Computed values

With MACE-MPA-0 (machine-learned potential), we obtain for a SrSeO3(0 0 1) slab in P2_1/m, monoclinic (6.2 Å film) a surface energy σ of 0.25 J/m^2. With PET-MAD-S 1.6 (machine-learned potential), we obtain for a ScNbGe(0 0 1) slab in I4/mmm, tetragonal (14.8 Å film) a surface energy σ of 1.08 J/m^2. Calculations on a Hf4O(1 1 0) slab in Fdd2, orthorhombic (14.9 Å film) with SOGGA (remark: doubtful: it includes the strain energy of another functional's geometry) yield a surface energy σ of 2.42 J/m^2. Calculations on a Ta6Fe7 μ phase(10-11) slab (12.3 Å film) with EAM (force field) yield a surface energy σ of 2.59 J/m^2. With revTPSS, we obtain for a HfSiC2(0 1 0) slab in Pmc2_1, orthorhombic (6.2 Å film) (remark: doubtful: it includes the strain energy of another functional's geometry) a surface energy σ of 2.08 J/m^2. Calculations on a TiPt2Zn2(0 0 1) slab in C2/m, monoclinic (8.8 Å film) with r2SCAN meta-GGA yield a surface energy σ of 1.45 J/m^2. Calculations on a Ga3Al2NP4(0 1 0) slab in Cm, monoclinic (3.7 Å film) with r2SCAN meta-GGA yield a surface energy σ of 0.67 J/m^2. Calculations on the (110) surface of MgZn2O3 in C2221 (12.9 Å film) with rigid-ion Morse (force field) yield a surface energy σ of 2.02 J/m^2. With optB88-vdW, we obtain for a BaLa2Pt(11-20) slab in R-3m, rhombohedral (10.6 Å film) (remark: doubtful: it includes the strain energy of another functional's geometry) a surface energy σ of 0.94 J/m^2. Calculations on the (100) surface of AgCuAl2Se4 in I-42m (8.4 Å film) with MS0 (remark: doubtful: it includes the strain energy of another functional's geometry) yield a surface energy σ of 0.96 J/m^2. With SevenNet-l3i5+D3(BJ) (machine-learned potential), we obtain for the (100) surface of GaMoO4F in P4/nmm (16.9 Å film) a surface energy σ of 0.50 J/m^2. Calculations on the (10-10) surface of Fe6SiGe2 in P-62m (5.6 Å film) with DFT (PBEsol) yield a surface energy σ of 2.10 J/m^2. With PET-OMAD-S (machine-learned potential), we obtain for a Sc3Ir2Cu(1 1 0) slab in P4/mmm, tetragonal (8.9 Å film) a surface energy σ of 1.59 J/m^2. Calculations on the (001) surface of RhBi2 in P21/c (6.2 Å film) with HSE06 hybrid DFT (remark: doubtful: it includes the strain energy of another functional's geometry) yield a surface energy σ of 0.30 J/m^2. Calculations on a BaUTe4(1 0 0) slab in C2/m, monoclinic (18.4 Å film) with MACE-MPA-0 (machine-learned potential) yield a surface energy σ of 0.35 J/m^2. With HSE06 hybrid DFT, we obtain for the (001) surface of Pt2Au2Cu3 in P-1 (12.3 Å film) (remark: doubtful: it includes the strain energy of another functional's geometry) a surface energy σ of 1.48 J/m^2. Calculations on a V3W3Mo2(1 0 0) slab in Immm, orthorhombic (6.1 Å film) with PET-OMAD-S (machine-learned potential) (remark: doubtful: the cells may differ in a second way, such as a distortion that only some of them made, so their differences needn't come from the stated change) yield a surface energy σ of 3.51 J/m^2. With SevenNet-l3i5 (machine-learned potential), we obtain for an Au2AgZn(11-20) slab in R-3m, rhombohedral (7.2 Å film) a surface energy σ of 0.84 J/m^2. Calculations on a TiNiAl2(11-20) slab in P3m1, trigonal (7.0 Å film) with EAM (force field) yield a surface energy σ of 1.27 J/m^2. Calculations on a NiAu2Zn(1 1 0) slab in P4mm, tetragonal (8.1 Å film) with SG4 (remark: doubtful: it includes the strain energy of another functional's geometry) yield a surface energy σ of 1.44 J/m^2. With MACE-MPA-0 (machine-learned potential), we obtain for the (100) surface of Hf4AlP in I422 (16.3 Å film) a surface energy σ of 2.04 J/m^2. Calculations on a NaBeP(11-20) slab in P-6m2, hexagonal (9.1 Å film) with HSE06 hybrid DFT yield a surface energy σ of 0.97 J/m^2. With DFT (PBEsol), we obtain for the (11-20) surface of In3AlN3P in P3m1 (3.5 Å film) a surface energy σ of 0.60 J/m^2. Calculations on a Pt5Ge2(1 0 0) slab in C2/c, monoclinic (10.7 Å film) with r2SCAN meta-GGA yield a surface energy σ of 1.11 J/m^2.